Computed values

Formula & Space group & System & Functional & Result \\
\hline
ordered Ge$_{0.3125}$Si$_{0.6875}$ & Pm, #6 & +2% biaxial strain in the (010) plane, other dimensions held & Tersoff (force field) & E$_{strained}$ − E$_{unstrained}$ 10.97 meV per atom; ⟨σ$_∥$⟩ (tension positive) 4.028 GPa \\
ordered Ga$_{0.5}$Al$_{0.5}$As & P3m1, #156 & -2% biaxial strain in the (0001) plane & GFN1-xTB (tight binding) & E$_{strained}$ − E$_{unstrained}$ 8.056 meV per atom; ⟨σ$_∥$⟩ (tension positive) -2.934 GPa \\
ordered ZnS$_{0.5}$Se$_{0.5}$ & P3m1, #156 & -1.5% uniaxial strain along [11-20] & PET-OMat-S (machine-learned potential) & E$_{strained}$ − E$_{unstrained}$ 1.253 meV per atom; σ$_{uniaxial}$ (tensile > 0) -1.238 GPa \\
AlZnScO$_4$ & R3m, #160 & -3% biaxial strain in the (0001) plane & PW91 & E$_{strained}$ − E$_{unstrained}$ 20.29 meV per atom; ⟨σ$_∥$⟩ (tension positive) -10.28 GPa \\